a mean-field microkinetic model on r²SCAN+rVV10//rev-vdW-DF2 (worse than guessing on published processes) run on NiSi thermal ALD on Ni/Si-terminated NiSi(111) using Ni(allyl)Cp followed by SiH3CH3, doses: 10 Pa for 2 s then 100 Pa for 10 s, with 5 s purges (remark: this model missed its lab check; the model has no sink for the precursor's carbon, so any that stays limits growth; no growth of NiSi, with solid C favoured; that may be false, as this functional puts deposition too far uphill; not yet steady) finished: net Ni growth per cycle (100 °C) = 0.0076 atoms/nm², net Si growth per cycle (100 °C) = 0.00 atoms/nm²